Simulation summary

* IST (In₃SbTe₂) in Immm: DFT (PBEsol) clean-limit coherence length 5914 nm, product λ⟨ω²⟩ of EPC constant and mean square phonon frequency 48 meV², λL (clean limit) 40 nm, logarithmically averaged phonon energy ħω_log 9.6 meV, Jd (clean limit) 1 MA/cm²
* rock-salt indium monoselenide in Fm-3m: DFT (PBEsol) clean-limit coherence length 67 nm, product λ⟨ω²⟩ of EPC constant and mean square phonon frequency 123 meV², superconducting gap variation over the Fermi surface 22 %, λL (clean limit) 43 nm, logarithmically averaged phonon energy ħω_log 8.8 meV
* tetratin triphosphide (Sn₄P₃) in R-3m: DFT (PBEsol) clean-limit coherence length 4184 nm, product λ⟨ω²⟩ of EPC constant and mean square phonon frequency 169 meV², λL (clean limit) 46 nm, logarithmically averaged phonon energy ħω_log 16.6 meV
* SrPt₃As in P4mm: DFT (PBEsol) clean-limit coherence length 47 nm, product λ⟨ω²⟩ of EPC constant and mean square phonon frequency 140 meV², superconducting gap variation over the Fermi surface 68 %, λL (clean limit) 60 nm, logarithmically averaged phonon energy ħω_log 9.0 meV
* ZrCu₅ in F-43m: DFT (PBEsol) clean-limit coherence length 362 nm, product λ⟨ω²⟩ of EPC constant and mean square phonon frequency 155 meV², superconducting gap variation over the Fermi surface 52 %, λL (clean limit) 59 nm, logarithmically averaged phonon energy ħω_log 15.7 meV
* ThRhSi₃ in I4mm: DFT (PBEsol) clean-limit coherence length 2084 nm, product λ⟨ω²⟩ of EPC constant and mean square phonon frequency 256 meV², λL (clean limit) 59 nm, logarithmically averaged phonon energy ħω_log 19.4 meV
* Ca₂SnGe₂ in P4/mbm: DFT (PBEsol) clean-limit coherence length 710 nm, product λ⟨ω²⟩ of EPC constant and mean square phonon frequency 105 meV², λL (clean limit) 58 nm, logarithmically averaged phonon energy ħω_log 12.2 meV
* LiTi₂S₄ in C2/m: DFT (PBEsol) clean-limit coherence length 1599 nm, product λ⟨ω²⟩ of EPC constant and mean square phonon frequency 244 meV², λL (clean limit) 73 nm, logarithmically averaged phonon energy ħω_log 20.1 meV
* HfTaSe in P4/nmm: DFT (PBEsol) clean-limit coherence length 489 nm, product λ⟨ω²⟩ of EPC constant and mean square phonon frequency 115 meV², λL (clean limit) 63 nm, logarithmically averaged phonon energy ħω_log 13.6 meV